Computed values

r²SCAN run on V4W5Mo2 [C2/m, No. 12] finished: bulk modulus = 267 GPa
r²SCAN+rVV10 run on Ba2MgAg3Sb4 [P-4m2, No. 115] finished: bulk modulus = 56 GPa
r²SCAN run on CuIn4SnS8 [R3m] finished: bulk modulus = 72 GPa
r²SCAN run on LaBiRu2O7 [Imma] finished: bulk modulus = 190 GPa
r²SCAN run on CaPd4Ga8 [I4/mmm, No. 139] finished: bulk modulus = 110 GPa
r²SCAN run on Ag3In2SbSe6 [P-3m1, No. 164] finished: bulk modulus = 63 GPa
r²SCAN run on ScPt2Sn2 [P21/m, No. 11] finished: bulk modulus = 101 GPa
r²SCAN run on Mg2Ti2Rh3 [R-3m] finished: bulk modulus = 114 GPa
r²SCAN run on Ca2Pd2Si [Fdd2] finished: bulk modulus = 69 GPa
r²SCAN run on Pd7Zn3 [C2/m, No. 12] finished: bulk modulus = 165 GPa
r²SCAN+rVV10 run on Rb2Te2 [P-62m, No. 189] finished: bulk modulus = 14 GPa
r²SCAN+rVV10 run on CaLaSbTe [R3m, No. 160] finished: bulk modulus = 46 GPa